{"formula": "the aqueous cleavage of the Si-H bond of SiH-H on an edge of a ten-atom cage cut from silicon and capped with H, as on a (100) face (a cluster model of silicon) by HF", "case": "3 further explicit waters, etchant at 1 mol/L, associative path", "xc": "PBE0-D3(BJ)/SMD//B3LYP-D4", "remark": "this method missed its lab check; the change with temperature is unreliable", "decadic logarithm of the Eyring–Polanyi rate per bond in s⁻¹ at 80 °C with etchant at 1 mol dm⁻³": 0.0}
{"formula": "electron-impact ion-pair formation from gas-phase SiFClBr2 giving SiClBr2⁺ and F⁻", "xc": "PBE0-D3(BJ)//ωB97X-D3(BJ)", "remark": "not checked against measurements", "thermochemical threshold E_th(0 K) [eV]": 10.73}
{"formula": "P21/c monoclinic phase of HfO2 with N dopants at 9.38% of anion sites and charge-neutralizing O vacancies at 4.69% of sites", "case": "fully relaxed Hf32O55N6 supercell", "xc": "r2SCAN+rVV10", "remark": "not checked against measurements", "orientationally averaged ε_∞": 4.81}
{"formula": "single B-for-Cu substitution in the uppermost atomic plane of Cu(111)", "xc": "BEEF-vdW on rescaled rev-vdW-DF2 geometries", "remark": "the same calculation in rev-vdW-DF2 missed its lab check on pure metals", "E_subst for B replacing Cu, with μ(B) = E(BH3, gas) − (3/2)E(H2, gas) and μ(Cu) = E(solid Cu) per atom [eV]": 0.76, "segregation energy ΔE_seg referenced to a like site 4.1 Å beneath the surface (negative values favour this site) [eV]": -0.28}